{"compound": "cubic GeTe", "space_group": "Fm-3m", "method": "r²SCAN", "N(E) within ~0.4 eV of E_F [states/eV per atom]": 0.130}
{"compound": "Pd", "space_group": "Fm-3m", "method": "WC", "remark": "doubtful", "N(E) within ~0.4 eV of E_F [states/eV per atom]": 1.644}
{"compound": "cubic FeMo3", "space_group": "Fm-3m, no. 225", "method": "PBEsol", "N(E) within ~0.4 eV of E_F [states/eV per atom]": 0.937, "near-E_F spin polarization [%]": 26.63, "largest on-site spin moment [Bohr magnetons]": 1.924, "mixing energy relative to Mo and Fe in the Im-3m structure [meV atom⁻¹]": 145.5}
{"compound": "tetragonal LaYCu2Sb4", "space_group": "P4mm, no. 99", "system": "zirconium at the lanthanum position, 1 in 4", "method": "PBEsol", "N(E) within ~0.4 eV of E_F [states/eV per atom]": 0.269}
{"compound": "Nb", "space_group": "Im-3m", "system": "neutral H interstitial, 32-atom cell", "method": "rSCAN", "remark": "doubtful", "N(E) within ~0.4 eV of E_F [states/eV per atom]": 1.270}
{"compound": "tetragonal Si2GeC", "space_group": "P-4m2, no. 115", "method": "GFN1-xTB (tight binding)", "N(E) within ~0.4 eV of E_F [states/eV per atom]": 0.111}
{"compound": "tetragonal YTiGe", "space_group": "P4/nmm, no. 129", "system": "neutral yttrium monovacancy, 24-atom cell", "method": "r²SCAN", "N(E) within ~0.4 eV of E_F [states/eV per atom]": 0.970}
{"compound": "rock salt HfN", "space_group": "Fm-3m, no. 225", "system": "neutral hafnium monovacancy, 32-atom cell", "method": "r²SCAN", "N(E) within ~0.4 eV of E_F [states/eV per atom]": 0.278}
{"compound": "hexagonal Pd6AlBBi", "space_group": "P-6, no. 174", "system": "neutral boron self-interstitial, 27-atom cell", "method": "r²SCAN", "N(E) within ~0.4 eV of E_F [states/eV per atom]": 0.265}
{"compound": "tetragonal CaHfNi2C2", "space_group": "P-4m2, no. 115", "system": "neutral hafnium monovacancy, 24-atom cell", "method": "PBEsol", "N(E) within ~0.4 eV of E_F [states/eV per atom]": 0.446}
{"compound": "monoclinic ordered RuCl1.5Br1.5", "space_group": "Pm, no. 6", "system": "neutral chlorine monovacancy (site 4 of 6), 32-atom cell", "method": "PBE", "remark": "doubtful", "N(E) within ~0.4 eV of E_F [states/eV per atom]": 0.637}
{"compound": "triclinic Si5C3", "space_group": "P1, no. 1", "system": "neutral silicon monovacancy (next to 4 C), 32-atom cell", "method": "SCAN", "N(E) within ~0.4 eV of E_F [states/eV per atom]": 0.092}
{"compound": "monoclinic ordered W0.875Mo0.125", "space_group": "C2/m, no. 12", "system": "neutral molybdenum monovacancy, 32-atom cell", "method": "r²SCAN", "N(E) within ~0.4 eV of E_F [states/eV per atom]": 0.457}
{"compound": "rhombohedral ordered Si0.125Ge0.875", "space_group": "R3, no. 146", "method": "GFN1-xTB (tight binding)", "N(E) within ~0.4 eV of E_F [states/eV per atom]": 0.197, "mixing energy relative to Si and Ge in the Ia-3 structure [meV atom⁻¹]": -23.17}
{"compound": "rhombohedral PtTe", "space_group": "R-3m, no. 166", "system": "antimony at the tellurium position, 25% Sb", "method": "LDA (VWN)", "N(E) within ~0.4 eV of E_F [states/eV per atom]": 0.490}
{"compound": "Ti3Co20B6", "space_group": "Fm-3m", "system": "neutral Co interstitial, 29-atom cell", "method": "LDA", "N(E) within ~0.4 eV of E_F [states/eV per atom]": 1.134, "near-E_F spin polarization [%]": -44.44, "total magnetization of the cell [Bohr magnetons]": 15.71, "largest on-site spin moment [Bohr magnetons]": 1.465}
{"compound": "monoclinic NiAl5", "space_group": "C2/m, no. 12", "system": "under +4.5% of biaxial strain in the (001) plane ({111} on the underlying cubic axes)", "method": "PBEsol", "N(E) within ~0.4 eV of E_F [states/eV per atom]": 0.414}
{"compound": "tetragonal RuNiSi4", "space_group": "P4/mmm, no. 123", "system": "palladium at the ruthenium position, 1 in 4", "method": "vdW-DF-cx", "N(E) within ~0.4 eV of E_F [states/eV per atom]": 0.282}
{"compound": "tetragonal Zn4ZrP2As2", "space_group": "P4/mmm, no. 123", "system": "neutral arsenic monovacancy (4-fold site), 36-atom cell", "method": "PBE", "N(E) within ~0.4 eV of E_F [states/eV per atom]": 0.250}
{"compound": "monoclinic Fe2CoNiB4", "space_group": "Pm, no. 6", "system": "neutral antisite iron on the nickel sublattice, 32-atom cell", "method": "r²SCAN", "remark": "doubtful", "N(E) within ~0.4 eV of E_F [states/eV per atom]": 0.489, "near-E_F spin polarization [%]": -22.70, "total magnetization of the cell [Bohr magnetons]": 10.97, "largest on-site spin moment [Bohr magnetons]": 1.815}
{"compound": "cubic ordered Zr0.75Ti0.25C", "space_group": "Pm-3m, no. 221", "system": "chlorine at the carbon position (next to 6 Zr), 1 in 16", "method": "PBEsol", "N(E) within ~0.4 eV of E_F [states/eV per atom]": 0.226}
{"compound": "rhombohedral InAlAsSb", "space_group": "R3m, no. 160", "system": "selenium at the arsenic position, 14.3% Se", "method": "LAK", "N(E) within ~0.4 eV of E_F [states/eV per atom]": 0.384}
{"compound": "HfNbGa4", "space_group": "Pmmm", "method": "PBE", "N(E) within ~0.4 eV of E_F [states/eV per atom]": 0.466}
{"compound": "monoclinic Ge3Si2C", "space_group": "Cm, no. 8", "system": "neutral germanium monovacancy (site 2 of 6), 36-atom cell", "method": "PBE", "N(E) within ~0.4 eV of E_F [states/eV per atom]": 0.151}
{"compound": "orthorhombic Fe2Ni3", "space_group": "Immm, no. 71", "method": "r²SCAN", "N(E) within ~0.4 eV of E_F [states/eV per atom]": 0.726, "near-E_F spin polarization [%]": -61.67, "largest on-site spin moment [Bohr magnetons]": 2.997}
{"compound": "orthorhombic Fe7Co5Ni2", "space_group": "Cmmm, no. 65", "method": "PBE", "N(E) within ~0.4 eV of E_F [states/eV per atom]": 0.944, "near-E_F spin polarization [%]": -67.41, "largest on-site spin moment [Bohr magnetons]": 2.809}
{"compound": "IrPtGeSi", "space_group": "Pmc21", "system": "neutral Ir-on-Si antisite, 32-atom cell", "method": "PBEsol", "N(E) within ~0.4 eV of E_F [states/eV per atom]": 0.366}
{"compound": "CuZnSe2", "space_group": "R3m", "method": "PBEsol", "N(E) within ~0.4 eV of E_F [states/eV per atom]": 0.480}
{"compound": "HfTi2CN2", "space_group": "I4mm", "method": "PBEsol", "remark": "doubtful: the k-mesh, or the interpolation on it, may be too coarse", "N(E) within ~0.4 eV of E_F [states/eV per atom]": 0.312}
{"compound": "monoclinic PtPdSi2", "space_group": "P21/m, no. 11", "method": "rSCAN", "N(E) within ~0.4 eV of E_F [states/eV per atom]": 0.245}
{"compound": "hexagonal TiCrB4", "space_group": "P6/mmm, no. 191", "method": "TPSS", "N(E) within ~0.4 eV of E_F [states/eV per atom]": 0.374, "near-E_F spin polarization [%]": 60.16, "largest on-site spin moment [Bohr magnetons]": 1.997}
{"compound": "tetragonal TiNbAl6", "space_group": "P4/mmm, no. 123", "system": "cadmium at the aluminum position (next to 8 Al and 4 Nb), 1 in 24", "method": "r²SCAN", "N(E) within ~0.4 eV of E_F [states/eV per atom]": 0.346}